DFT results

When a (001) film of InP (about 14 Å thick) is calculated with DFT (LDA), the density of states within about 0.2 eV of the Fermi level is 0.583 states/eV per atom.
We ran r2SCAN+D3(BJ) on a substitutional Ru impurity at the Al site (RuAl) (site 5 of 6) in Al6P2AsSb3 [Pmm2, no. 25] (1 in 24) (remark: doubtful: it includes the strain energy of another functional's geometry) and found that its substitution energy is 2.18 eV.
When HfZrS3Se [P3m1, no. 156] is calculated with HSE06@PBE, the calculated widest gap near the Fermi level is 1.233 eV and the calculated gap between filled and empty levels is 1.233 eV.
When LuScB2S6 [R-3, no. 148] is calculated with DFT (r2SCAN), the lattice constant a is 6.033 Å and the lattice constant c is 19.12 Å.
We ran DFT-PBEsol on BaLa2Cl8 [C2/m, no. 12] and found that its mean distance from La to its 8 nearest neighbours is 2.870 Å.
We ran DFT-PBE on the HfZr2CN2 (010) surface [Imm2, no. 44] (9.1 Å film) and found that its density of states within about 0.2 eV of the Fermi level is 0.217 states/eV per atom.
We ran DFT-PBE on a neutral O vacancy (VO) (site 3 of 4) in SnSiO4 [P21, no. 4] (24-atom cell, from the pure elements) (remark: doubtful: it includes the strain energy of another functional's geometry) and found that its defect formation energy is 3.18 eV.
We ran DFT-PBE on the Si2GeSn (11-20) surface [P3m1, no. 156] (4.1 Å film, hydrogen-capped) and found that its ionization energy is 5.45 eV.